crystal, functional, remark, result
melt-quenched amorphous (Al2O3)0.538(ZrO2)0.369(SiO2)0.092, r2SCAN+rVV10, a learned potential made the glass, 300 K min. thermal conductivity (Cahill-Pohl) 1.3 W m⁻¹ K⁻¹; glass-limit thermal conductivity from Cahill's formula for T ≫ ΘD 1.6 W m⁻¹ K⁻¹; P-wave velocity VP 6.91 km/s; vT 3.80 km/s
melt-quenched amorphous (Ga2O3)0.302(Bi2O3)0.286(TeO2)0.413, r2SCAN+rVV10, a learned potential made the glass, 300 K min. thermal conductivity (Cahill-Pohl) 0.59 W m⁻¹ K⁻¹; glass-limit thermal conductivity from Cahill's formula for T ≫ ΘD 0.62 W m⁻¹ K⁻¹; P-wave velocity VP 3.31 km/s; vT 1.80 km/s
Al₂O₃-SiO₂-B₂O₃ glass (molar ratio 37.3:50.7:11.9), r2SCAN+rVV10, a learned potential made the glass, harmonic heat capacity at 100 K 0.262 kJ/(kg K); harmonic heat capacity at 150 K 0.424 kJ/(kg K); harmonic heat capacity at 200 K 0.564 kJ/(kg K); harmonic heat capacity at 250 K 0.683 kJ/(kg K); harmonic heat capacity at room temperature 0.781 kJ/(kg K); harmonic heat capacity at 400 K 0.926 kJ/(kg K)
amorphous Ga27Si19Sb8Te46, r2SCAN with HSE06's shift, a learned potential made the glass, index of refraction at 1550 nm 3.546